| formula | system | method | remark | standard Gibbs energy change at 25 °C [kJ/mol] |
|---|---|---|---|---|
| aqueous conversion of [Co(C2H4NO2)(H2O)4]⁺ (octahedral, quartet, ligand bound by 1 O on N and 1 carbonyl O, protonated at amide N) to [Co(C2H4NO2)(H2O)5]⁺ (octahedral, quartet, ligand bound by 1 O on N, protonated at amide N) | balanced by liquid water; ligand, in any protonation state: acetohydroxamate | PBE0-D3(BJ)/SMD//B3LYP-D4 with no outer waters | not checked against measurements | 24.5 |
| aqueous conversion of [Pb(NH3)(OH)(H2O)2]⁺ (distorted seesaw, singlet) to [Pb(NH3)(OH)(H2O)]⁺ (trigonal pyramidal, singlet) | stoichiometry completed with H₂O(l) | LC-ωPBE-D3(BJ)/SMD//B3LYP-D4 with no outer waters | not checked against measurements | -4.4 |
| aqueous conversion of [Cu(C5H7O2)(OH)(H2O)3] (octahedral, doublet, ligand bound by 2 carbonyl O) to [Cu(C5H7O2)(OH)(H2O)2] (square pyramidal, doublet, ligand bound by 2 carbonyl O) | balanced by liquid water; ligand, in any protonation state: acetylacetonate | ωB97M-V/SMD//B3LYP-D4 with 12 explicit outer waters and a learned potential's vibrations | not checked against measurements; unsure by about 10 kJ/mol | 3.0 |
| aqueous conversion of [Cu(C5H5N)(H2O)2]⁺ (distorted T-shaped, singlet, ligand bound by 1 ring N) to [Cu(C5H5N)(H2O)3]⁺ (tetrahedral, singlet, ligand bound by 1 ring N) | balanced by liquid water; ligand, in any protonation state: pyridine | ωB97M-V/SMD//B3LYP-D4 with no outer waters | not checked against measurements | 7.8 |
| aqueous-phase transformation of the distorted octahedral complex [TiCl3(OH)(H2O)2] into the trigonal bipyramidal complex [TiCl3(OH)(H2O)] (both singlets) | stoichiometry completed with H₂O(l) | LC-ωPBE-D3(BJ)/SMD//B3LYP-D4 with no outer waters | not checked against measurements | 21.3 |
| aqueous conversion of [Ag(H2O)5]⁺ (trigonal bipyramidal, singlet) to [Ag(H2O)4]⁺ (tetrahedral, singlet) | stoichiometry completed with H₂O(l) | LC-ωPBE-D3(BJ)/SMD//B3LYP-D4 with no outer waters | not checked against measurements; a structure keeps a stray imaginary mode | -5.5 |
| the aqueous conversion of [Ce(OH)(H2O)7]³⁺ (dodecahedral, singlet) to [Ce(OH)(H2O)8]³⁺ (tricapped trigonal prismatic, singlet) | balanced by liquid water | LC-ωPBE-D3(BJ)/SMD//B3LYP-D4 with no outer waters | not checked against measurements | 21.2 |
| the aqueous conversion of [Ni(C2H3O3)(H2O)4]⁺ (octahedral, triplet, ligand bound by 1 alcohol OH and 1 carboxyl O, protonated at coordinated alcohol O) to [Ni(C2H3O3)(H2O)5]⁺ (octahedral, triplet, ligand bound by 1 carboxyl O, protonated at alcohol O) | balanced by liquid water; ligand, in any protonation state: glycolate | LC-ωPBE-D3(BJ)/SMD//B3LYP-D4 with no outer waters | not checked against measurements | 5.1 |
| aqueous conversion of [Pb(C3H4N2)(OH)(H2O)2]⁺ (distorted seesaw, singlet, ligand bound by 1 ring N, protonated at ring N) to [Pb(C3H4N2)(OH)]⁺ (bent, singlet, ligand bound by 1 ring N, protonated at ring N) | balanced by liquid water; ligand, in any protonation state: pyrazole | PBE0-D3(BJ)/SMD//B3LYP-D4 with no outer waters | not checked against measurements | 6.5 |
| the aqueous conversion of [Ru(C6H15NO3)(H2O)3]³⁺ (octahedral, doublet, ligand bound by 2 alcohol OH and 1 amine N, protonated at alcohol O and coordinated alcohol O ×2) to [Ru(C6H16NO3)(OH)(H2O)4]³⁺ (octahedral, doublet, ligand bound by 1 alcohol OH, protonated at alcohol O ×2, amine N and coordinated alcohol O) | balanced by liquid water; ligand, in any protonation state: triethanolamine | PBE0-D3(BJ)/SMD//B3LYP-D4 with no outer waters | not checked against measurements | 36.7 |
| aqueous conversion of [Sr(C5H7O2)(H2O)6]⁺ (dodecahedral, singlet, ligand bound by 2 carbonyl O) to [Sr(C5H7O2)(H2O)7]⁺ (capped square antiprismatic, singlet, ligand bound by 2 carbonyl O) | balanced by liquid water; ligand, in any protonation state: acetylacetonate | ωB97M-V/SMD//B3LYP-D4 with 12 explicit outer waters and a learned potential's vibrations | not checked against measurements; unsure by about 10 kJ/mol | 1.0 |
| the aqueous conversion of [Zn(NH3)5]²⁺ (trigonal bipyramidal, singlet) to [Zn(NH3)5(H2O)]²⁺ (octahedral, singlet) | balanced by liquid water | LC-ωPBE-D3(BJ)/SMD//B3LYP-D4 with no outer waters | not checked against measurements | 14.8 |
| aqueous conversion of [ReO3(OH)(H2O)] (distorted trigonal bipyramidal, singlet) to [ReO3(OH)] (tetrahedral, singlet) | stoichiometry completed with H₂O(l) | ωB97M-V/SMD//B3LYP-D4 with no outer waters | not checked against measurements | -11.8 |
| aqueous conversion of [GaCl2(OH)(H2O)2] (trigonal bipyramidal, singlet) to [GaCl2(OH)(H2O)] (tetrahedral, singlet) | stoichiometry completed with H₂O(l) | ωB97M-V/SMD//B3LYP-D4 with 12 explicit outer waters and a learned potential's vibrations | not checked against measurements; unsure by about 10 kJ/mol | 11.0 |
| aqueous conversion of [Al(OH)3(H2O)2] (trigonal bipyramidal, singlet) to [Al(OH)3(H2O)] (tetrahedral, singlet) | stoichiometry completed with H₂O(l) | ωB97M-V/SMD//B3LYP-D4 with no outer waters | not checked against measurements | -3.1 |
| aqueous conversion of [Hf(SO4)(OH)2(H2O)3] (octahedral, singlet, ligand bound by 1 sulfuryl O) to [Hf(SO4)(OH)2(H2O)4] (square antiprismatic, singlet, ligand bound by 2 sulfuryl O) | balanced by liquid water; ligand, in any protonation state: sulfate | ωB97M-V/SMD//B3LYP-D4 with 12 explicit outer waters and a learned potential's vibrations | not checked against measurements; unsure by about 10 kJ/mol | 13.0 |
| aqueous conversion of [CrCl2(OH)3(H2O)]²⁻ (octahedral, quartet) to [CrCl2(OH)3]²⁻ (square pyramidal, quartet) | stoichiometry completed with H₂O(l) | LC-ωPBE-D3(BJ)/SMD//B3LYP-D4 with no outer waters | not checked against measurements | 10.3 |
| the aqueous conversion of [Ta(C2H3O2)(OH)4(H2O)] (octahedral, singlet, ligand bound by 1 carboxyl O) to [TaO(C2H3O2)(OH)2(H2O)] (octahedral, singlet, ligand bound by 2 carboxyl O) | balanced by liquid water; ligand, in any protonation state: acetate | PBE0-D3(BJ)/SMD//B3LYP-D4 with no outer waters | not checked against measurements | 18.3 |
| aqueous conversion of [Sn(HPO4)(H2O)3] (distorted seesaw, singlet, ligand bound by 1 phosphoryl O, protonated at phosphoryl O) to [Sn(HPO4)(H2O)2] (trigonal pyramidal, singlet, ligand bound by 1 phosphoryl O, protonated at phosphoryl O) | balanced by liquid water; ligand, in any protonation state: phosphate | ωB97M-V/SMD//B3LYP-D4 with no outer waters | not checked against measurements | 6.6 |
| aqueous conversion of [Ru(NO3)(H2O)5]⁺ (octahedral, singlet, ligand bound by 1 O) to [Ru(NO3)(H2O)4]⁺ (octahedral, singlet, ligand bound by 2 O) | balanced by liquid water; ligand, in any protonation state: nitrate | LC-ωPBE-D3(BJ)/SMD//B3LYP-D4 with no outer waters | not checked against measurements | 19.3 |
| the aqueous conversion of [CoCl2(OH)(H2O)2]⁻ (trigonal bipyramidal, quartet) to [CoCl2(OH)(H2O)]⁻ (tetrahedral, quartet) | balanced by liquid water | LC-ωPBE-D3(BJ)/SMD//B3LYP-D4 with no outer waters | not checked against measurements | -18.6 |
| aqueous conversion of [TiO(C2H4NO2)(OH)2(H2O)]⁻ (distorted octahedral, singlet, ligand bound by 1 amine N and 1 carboxyl O) to [TiO(C2H4NO2)(OH)2]⁻ (square pyramidal, singlet, ligand bound by 1 amine N and 1 carboxyl O) | balanced by liquid water; ligand, in any protonation state: glycinate | ωB97M-V/SMD//B3LYP-D4 with no outer waters | not checked against measurements | -5.1 |
| the aqueous conversion of [LaF4(H2O)3]⁻ (distorted pentagonal bipyramidal, singlet) to [LaF4(H2O)2]⁻ (octahedral, singlet) | balanced by liquid water | LC-ωPBE-D3(BJ)/SMD//B3LYP-D4 with no outer waters | not checked against measurements | -10.5 |
| the aqueous conversion of [Zn(C2O4)2(H2O)]²⁻ (trigonal bipyramidal, singlet, ligand bound by 4 carboxyl O) to [Zn(C2O4)2]²⁻ (tetrahedral, singlet, ligand bound by 4 carboxyl O) | balanced by liquid water; ligand, in any protonation state: oxalate | r2SCAN-D4/SMD//B3LYP-D4 with no outer waters | not checked against measurements | 14.1 |